B3LYP-D4/C-PCM gives transition state 2 of the aqueous-phase Hf(OH)3-OHf(OH)3 + HF reaction (Hf–O scission, cluster model of HfO2) (6 further explicit waters, etchant at 1 mol/L, a path on which the metal first binds the new group; at this point: Hf-O breaks) a Hf-O bond distance (bond to the leaving group) of 2.962 Å and an imag. freq. (abs. value) of 78 cm^-1.